Computed values

Formula  Space group  System  Theory  Result
CuCd2GaTe4  I-42m  -  AMSET without the carriers' screening of phonons (r2SCAN's bands fitted to HSE06's, with spin-orbit coupling)  hole mobility at 600 K (AMSET) 40 cm2/V·s; maximum p-type power factor at 600 K from AMSET 16.9 μW/(cm K²); S (AMSET, p = 10¹⁹ cm⁻³, T = 600 K) 369 μV/K; peak p-type ZT at 600 K with an assumed lattice thermal conductivity 0.65; hole drift mobility along the second-best axis at T = 600 K from AMSET 38 cm2/V·s; polar optical phonon scattering rate of holes in the pure crystal at 600 K 72.8 per ps
rhombohedral CdAlSbTe  R3m  -  AMSET without the carriers' screening of phonons (r2SCAN's bands fitted to HSE06's, with spin-orbit coupling)  hole mobility at 600 K (AMSET) 60 cm2/V·s; maximum p-type power factor at 600 K from AMSET 16.1 μW/(cm K²); S (AMSET, p = 10¹⁹ cm⁻³, T = 600 K) 323 μV/K; peak p-type ZT at 600 K with an assumed lattice thermal conductivity 0.54; hole drift mobility along the second-best axis at T = 600 K from AMSET 75 cm2/V·s; polar optical phonon scattering rate of holes in the pure crystal at 600 K 60.2 per ps
BaSiN2  Cmce  -  AMSET without the carriers' screening of phonons (r2SCAN's bands fitted to HSE06's, with spin-orbit coupling)  hole mobility at 600 K (AMSET) 3 cm2/V·s; maximum p-type power factor at 600 K from AMSET 3.7 μW/(cm K²); S (AMSET, p = 10¹⁹ cm⁻³, T = 600 K) 444 μV/K; peak p-type ZT at 600 K with an assumed lattice thermal conductivity 0.19; hole drift mobility along the second-best axis at T = 600 K from AMSET 3 cm2/V·s; polar optical phonon scattering rate of holes in the pure crystal at 600 K 493.9 per ps
orthorhombic Mg4TeSe2S  Pmn2_1  temperature: 600, bands: hse06, carriers: holes, doping: 19  AMSET without the carriers' screening of phonons (r2SCAN's bands fitted to HSE06's, with spin-orbit coupling)  hole mobility at 600 K (AMSET) 1 cm2/V·s; hole drift mobility along the second-best axis at T = 600 K from AMSET 1 cm2/V·s; fraction of hole scattering due to polar phonons in the pure crystal at 600 K 88 %; polar optical phonon scattering rate of holes in the pure crystal at 600 K 426.6 per ps; AMSET carrier mobility at a p-type doping level of 10¹⁹ cm⁻³ and T = 600 K 1 cm2/V·s; electrical conductivity σ computed with AMSET for 10¹⁹ cm⁻³ hole doping at 600 K 1 S/cm